Simulation summary

Compound	Space group	System	Functional	Remark	Result	lab value
Fe2MnNi	P2/m, monoclinic	on the lattice of Fe2PtNi	PBE	-	mean distance to the nearest neighbour 2.602 Å; mean distance from the Mn site to its 12 nearest neighbours 2.625 Å	-
V5MnO9F3	Amm2	-	r²SCAN	-	largest spin moment on one atom 4.350 μB	-
calcite-type CMnO3	-	-	PBE	-	largest spin moment on one atom 4.818 μB	ordered moment 5 μB (calcite, for Mn)
Co7Ta3W3	R3m, rhombohedral	-	EAM (force field)	-	elastic constant C44 55.20 GPa; Poisson's ratio (Hill average) 0.335; longitudinal speed of sound in a polycrystal 4.618 km/s; transverse speed of sound in a polycrystal 2.302 km/s; elastic Debye temperature 320.6 K	-
Cd3Mg3SSe5	P3m1, trigonal	-	PET-OMAD-S (machine-learned potential)	-	shear modulus (Hill average) 13.44 GPa; Young's modulus (Hill average) 36.98 GPa; elastic constant C11 68.77 GPa; elastic constant C12 43.95 GPa; elastic constant C13 36.69 GPa; elastic constant C33 75.50 GPa	-
MoS2	-	sheet	GLLB-SC	-	calculated band gap 2.28 eV	-
Al3N3O4Ta2	I-4m2, tetragonal	-	PBEsol	-	energy of formation -1.44 eV per atom	-
CoMnSn	P63/mmc, hexagonal	-	PBEsol	-	density 9.192 g/cm³; mean distance to the nearest neighbour 2.530 Å; lattice constant a 4.299 Å; lattice constant c 5.251 Å; mean distance from the Sn site to its 11 nearest neighbours 2.686 Å	density 9.17 g/cm³ (Ni2In type, 295 K, X-ray density, X-ray powder diffraction), a = 4.258, c = 5.36 Å (Ni2In type, 295 K, X-ray powder diffraction)
Ga4Na	I4/mmm, tetragonal	-	r²SCAN	-	density of states within about 0.2 eV of the Fermi level 0.194 states/eV per atom	-
HfNbO6Pb2	P4/mmm, tetragonal	+1.5% biaxial strain in the (001) plane	PBEsol	-	lattice constant a 4.132 Å; lattice constant c 8.078 Å; density 9.412 g/cm³; mean distance to the nearest neighbour 2.204 Å; shortest distance from Hf to its first shell of neighbours 2.058 Å; longest distance from Hf to its first shell of neighbours 2.066 Å	-
CuMnTi2F11	C2/m	-	PBE+U	-	energy of formation -3.22 eV per atom	-
FeB-type TiSi	Pnma	+3% uniaxial strain along [010], other dimensions held	PBE	-	lowest optical phonon at the zone centre (negative if imaginary) 165.6 cm⁻¹	-
PdSi2Ti	P21/m, monoclinic	+2.4% biaxial strain in the (100) plane, other dimensions held	LDA	-	density of states within about 0.2 eV of the Fermi level 0.344 states/eV per atom; energy relative to the unstrained cell 16.39 meV/atom; mean in-plane stress, positive in tension 7.163 GPa	-
orthorhombic PtSi	-	-	PBEsol	-	density of states within about 0.4 eV of the Fermi level 0.251 states/eV per atom	-
AlB2-type TaB2	P6/mmm	-	PBEsol	-	elastic constant C13 210.0 GPa; elastic constant C33 485.0 GPa; elastic constant C44 227.4 GPa; Poisson's ratio (Hill average) 0.230; longitudinal speed of sound in a polycrystal 6.961 km/s; transverse speed of sound in a polycrystal 4.121 km/s	-
AgDyO2	I41/amd, tetragonal	-	r²SCAN	-	density of states at the Fermi level 1.242 states/eV per atom; spin polarisation near the Fermi level -99.04 %; largest spin moment on one atom 4.870 μB	-
Mo2S5Se3W2	P3m1, trigonal	+1.2% biaxial strain in the (0001) plane	rVV10	doubtful: the gap is so narrow that the bands may be crossed or inverted	calculated smallest direct gap 0.682 eV	-
HfO6Sr2Ti	I4/m, tetragonal	-	SevenNet-0 (machine-learned potential)	-	volume 13.1 Å³ per atom	-
AlGa3P4	P-43m, cubic	+2.4% biaxial strain in the (001) plane	PBE	-	volume 21.7 Å³ per atom	-
alpha-Pt2Si	-	-1% biaxial strain in the (001) plane	PBEsol	-	lowest optical phonon at the zone centre (negative if imaginary) 131.7 cm⁻¹	-
AsNb4P3	Cc, monoclinic	Cc order with 38% unlike pairs	PBEsol	-	energy of formation -1.01 eV per atom	-
MoN2Zr	P3m1, trigonal	+3.38% shear strain between [0001] and [1-100]	PBEsol	-	density of states within about 0.4 eV of the Fermi level 0.408 states/eV per atom; energy relative to the unstrained cell 8.761 meV/atom; shear stress 7.470 GPa	-
Fe3Ni5	Pmm2, orthorhombic	-	PBE+D2	-	calculated band gap 0.00 eV	-
Er3V2Se8	R-3c	-	PBE	-	volume 24.1 Å³ per atom	-